First-principles data

InGaSbAs (space group R3m) by PET-OMat-S (machine-learned potential) -> formation energy -0.2 eV per atom
PbSiO4 (space group I4_1md) by PBE+D3(BJ) -> formation energy -1.5 eV per atom
Ge2VSbTe5 (space group P3m1) by DFT-LDA (remark: doubtful: it includes the strain energy of another functional's geometry) -> formation energy -0.1 eV per atom
YHf2Zr (space group Pmm2) by GGA-PBEsol -> formation energy 0.1 eV per atom
Na2PbPBr (space group Cmmm) by GGA-PBE -> formation energy -0.5 eV per atom
AlPN2 (space group Pmma) by PET-OMAD-S (machine-learned potential) (remark: doubtful: it includes the strain energy of another functional's geometry) -> formation energy -0.2 eV per atom
InGaPSb (space group P222_1) by PW91 (remark: doubtful: it includes the strain energy of another functional's geometry) -> formation energy -0.2 eV per atom
Al2GaN3 (space group Pm) by PET-MAD-S 1.6 (machine-learned potential) -> formation energy -1.3 eV per atom
NbSi7C8 (space group P3m1) by GGA-PBE -> formation energy -0.2 eV per atom
ordered Ge0.5Sn0.5O2 (space group Cmmm) by GGA-PBE -> formation energy -1.6 eV per atom
NbPCl (space group P3m1) by optB88-vdW -> formation energy -0.7 eV per atom
Al4SbAs3 (space group P3m1) by DFT-LDA -> formation energy -0.4 eV per atom
ordered GaSe0.625S0.375 (space group P3m1) by DFT-LDA (remark: doubtful: it includes the strain energy of another functional's geometry) -> formation energy -0.6 eV per atom
ordered Mg0.5Cd0.5Te (space group I-42d) by GGA-PBEsol -> formation energy -0.6 eV per atom
TaWS4 (space group P-6m2) by MACE-MPA-0 (machine-learned potential) (remark: doubtful: it includes the strain energy of another functional's geometry) -> formation energy -0.9 eV per atom
Pb2HfTiS6 (space group Pmm2) by GGA-PBE -> formation energy -0.9 eV per atom
InAlSn4C2 (space group P-6m2) by vdW-DF2 (remark: doubtful: it includes the strain energy of another functional's geometry) -> formation energy 0.9 eV per atom
PdZnP4 (space group Pc) by PW91 -> formation energy -0.2 eV per atom
GeBiSbSe4 (space group I-4m2) by GGA-PBEsol -> formation energy -0.2 eV per atom
ZrTa2TiSi4 (space group Pmm2) by PET-OMAD-S (machine-learned potential) (remark: doubtful: it relaxed to a cell whose proportions differ from the given one's by over 8%) -> formation energy -0.5 eV per atom
IrCoNiSi6 (space group I4mm) by GGA-PBE -> formation energy -0.5 eV per atom
FeCoMn2 (space group Fm-3m) by GGA-PBEsol -> formation energy 0.1 eV per atom
rock-salt GaAs (space group Fm-3m) by GGA-PBE -> formation energy 0.0 eV per atom [measured: GaAs (F-43m): formation enthalpy = -0.369 eV/atom (298 K)]
FeNiCl4 (space group C2/m) by vdW-DF-cx (remark: doubtful: it includes the strain energy of another functional's geometry) -> formation energy -0.9 eV per atom